DFT results

Compound, Space group, System, Method, Remark, Result
Pb2Nb2O7, "C2/m, #12", -, optPBE-vdW, doubtful: it relaxed to a cell whose proportions differ from the given one's by over 8%, formation enthalpy -2.37 eV/atom
LiBeZrAu, F-43m, -, GW (G0W0 from PBEsol), -, computed band gap Eg 1.13 eV
TaCoGe, "P4/nmm, #129", on the lattice of ZrCoGe, PBEsol, -, computed band gap Eg 0.00 eV
zinc silicon nitride (ZnSiN2), "P3m1, #156", +1.5% uniaxial strain along [11-20], r2SCAN, -, unit cell dimension a 3.044 Å; cell parameter along the c axis 5.210 Å; density 4.777 g/cc; average nearest-neighbor distance 1.776 Å; min. Si–1NN distance 1.646 Å; distance from Si to its farthest first-shell neighbor 1.646 Å
YScAlN3, P3m1, +2.4% uniaxial strain along [1-100], LC-ωPBE, -, computed minimum direct band gap 7.685 eV
BeZn3Se4, "P-4m2, #115", -, MACE-MPA-0+D3(BJ) (machine-learned potential), -, formation enthalpy -0.69 eV/atom
CoNiCuSn2, "P3m1, #156", on the lattice of CoNiCuAl2, PBEsol, -, mean density of states in a window of roughly ±0.2 eV centred on EF 0.433 states/eV per atom
TaIr2Cu, "I4/mmm, #139", -, PET-OMat-S (machine-learned potential), -, formation enthalpy -0.45 eV/atom
ZrNiGe, "Pnma, #62", -, SCAN, -, mean density of states in a window of roughly ±0.4 eV centred on EF 0.435 states/eV per atom
Zr4GaGeC2, P-6m2, -, PET-OMAD-S (machine-learned potential), -, lowest optical phonon frequency at Γ (imaginary shown as negative) 70.84 1/cm
Ca2SnTe3, "Immm, #71", "+2% uniaxial strain along [010], other dimensions held", HISS+SOC, -, computed band gap Eg 1.57 eV
AuBeAs, "P6_3mc, #186", -, HSE06, -, computed band gap Eg 0.00 eV